Computed values

Q: What does DFT-r2SCAN give for Cu₂Ge₂AsP₃ [C2, #5] (at 600 K) (remark: metallic, and in good metals electrons carry most of the heat; the lattice part leaves out scattering by electrons, so may be too high)?
A: The κL along a is 7.7 W/(m K), the lattice thermal conductivity along [010] is 5.8 W/(m K) and the lattice thermal conductivity along [001] is 7.4 W/(m K).

Task: estimate the DFT-r2SCAN result for CuBS2 [I-42d] (at 300 K).
Answer: κph 12 W/(m K), isotope-pure lattice thermal conductivity (LTC) 12 W/(m K), lattice contribution to the thermal conductivity with 100 nm grains 4.5 W/(m K), lattice thermal diffusivity 5.0 mm²/s, ρc_v 2.31 MJ/(m³ K) and heat-capacity-weighted anharmonic phonon linewidth as a percentage of frequency 1.6

Q: What does DFT-r2SCAN give for BiNbO4 [C2/c] (at 300 K)?
A: The κph is 1.7 W/(m K), the isotope-pure lattice thermal conductivity (LTC) is 1.7 W/(m K), the lattice contribution to the thermal conductivity with 100 nm grains is 1.6 W/(m K), the lattice thermal diffusivity is 0.68 mm²/s, the ρc_v is 2.51 MJ/(m³ K) and the heat-capacity-weighted anharmonic phonon linewidth as a percentage of frequency is 6.9.

Q: What does DFT-r2SCAN give for Ti₃O₃N₂ [Cmc2₁, #36] (at 600 K)?
A: The κph is 4.4 W/(m K), the isotope-pure lattice thermal conductivity (LTC) is 4.4 W/(m K), the lattice contribution to the thermal conductivity with 100 nm grains is 3.5 W/(m K), the lattice thermal diffusivity is 1.3 mm²/s, the ρc_v is 3.28 MJ/(m³ K) and the heat-capacity-weighted anharmonic phonon linewidth as a percentage of frequency is 6.3.